We ran r2SCAN on HSE06 geometries on substitutional magnesium next to substitutional aluminum in diamond (C) (charge 0, spin 1/2, about Cs symmetry, nucleus: Mg with 9 C at 1.82 to 2.09 Å and 1 Al at 2.16 Å, part of the defect, 3.59 Å from the atom with the most spin) (remark: the isotropic part lacks core polarization) and found that its A_iso(²⁵Mg) is 0.81 MHz and its ²⁵Mg axial hyperfine parameter b (A∥ = a + 2b) is -0.75 MHz.
We ran r2SCAN on HSE06 geometries on Na on Mg's site next to a vacancy of Mg in MgO (Fm-3m) (charge -1, spin 1, about C2v symmetry, nucleus: Mg with 6 O at 2.02 to 2.17 Å, 2.17 Å from the atom with the most spin, mean of 2 alike) (remark: the isotropic part lacks core polarization) and found that its A_iso(²⁵Mg) is 2.10 MHz and its ²⁵Mg axial hyperfine parameter b (A∥ = a + 2b) is -0.40 MHz.
When Mg on Hf's site next to Mg on Hf's site in HfO2 (Pca21) (charge -1, spin 1/2, about C1 symmetry, nucleus: Mg with 6 O at 2.05 to 2.30 Å, part of the defect, 3.19 Å from the atom with the most spin) is calculated with r2SCAN on HSE06 geometries (remark: this charge is never the stable one; the electron may be partly the host's own; the isotropic part lacks core polarization), the A_iso(²⁵Mg) is -0.64 MHz and the ²⁵Mg axial hyperfine parameter b (A∥ = a + 2b) is -0.50 MHz.